First-principles data

fergusonite neodymium orthoniobate / the free ion's multiplets / free f ion's effective moment at 300 K: 3.7 μB
Zr₃AlO (Pm3̄m, no. 221) / r2SCAN+rVV10 / volume: 17 Å³ per atom
BiCo8O4(PO4)3F4 (P1) / r2SCAN+U / electron mass in the lightest direction: 1.15 mₑ / electron mass in the heaviest direction: 1.77 mₑ / electrons' distance to the next band at their edge: 1.96 eV / electrons' least distance to the next band, among the states near their edge: 1.72 eV / distance from the electrons' edge to the other spin's: 0.04 eV / hole mass in the lightest direction: 5.86 mₑ
LaZnGa (P6₃/mmc, no. 194), (112̄4) surface / DFT-r2SCAN / surface energy: 1.0 J/m²